Compound; System; Method; Remark; Net Ru growth per cycle (300 °C) [atoms/nm²]
thermal ALD of Ru on Ru(0001) from Ru(EtCp)2, then H2O; doses: 10 Pa for 2 s then 100 Pa for 10 s, with 5 s purges; a mean-field microkinetic model on optB88-vdW//rev-vdW-DF2 (worse than guessing on published processes); "this model missed its lab check; the model has no sink for the precursor's carbon, so any that stays limits growth; self-limited growth, with solid C favoured"; 1.1